First-principles data

Compound; Symmetry; System; Method; Result
BeSiAsP; Cc; temperature: 300; hybrid DFT (HSE06); "lattice thermal conductivity along the most conductive direction at 300 K from the Boltzmann transport equation with HSE06 88.52 W/(m·K); average isotopically pure lattice thermal conductivity at 300 K (BTE, HSE06) 84.96 W/(m·K); Γ_4ph/Γ_total of heat-carrying modes (300 K, BTE, HSE06) 5.0 %; phonon mean free path at which the normalized cumulative κL reaches 0.5 (BTE with HSE06, T = 300 K) 617.4 nm; phonon thermal conductivity along a at 300 K from the BTE with HSE06 force constants 82.69 W/(m·K); lattice contribution to the thermal conductivity along b at 300 K (Boltzmann transport, HSE06 hybrid functional) 82.78 W/(m·K)"
CdBe4Te5; I-4m2; -; hybrid DFT (HSE06); theoretical band gap Eg 2.5 eV
TlICl4; Fddd; -; hybrid DFT (HSE06); theoretical direct band gap 3.16 eV
MgSiAsP; I2_12_12_1; -; TASK; theoretical band gap Eg 2.1 eV